DFT results

amorphous HfO2 with 6.7 OH per nm², then modified (OH replaced by F: 3.3 per nm²), recoil ejection of HfF2 from the surface, kick along the outward normal to the group HfF2 as a whole with ligands that it shared with its neighbours, which has 4 Hf-O and 1 F-Hf bonds to the surface and whose Hf lies 1.91 Å below the highest atom, 1.19 nm² cell at 0 K, one trajectory after a recoil of 13.9 eV, the departing fragment being the kicked atoms with any ligands that hung on them, less any that have broken away
functional: r2SCAN molecular dynamics
remark: may be off, as the trajectory didn't conserve energy well; a learned potential made the glass
normal kinetic energy of the departing fragment at 263.28 fs: 0.28 eV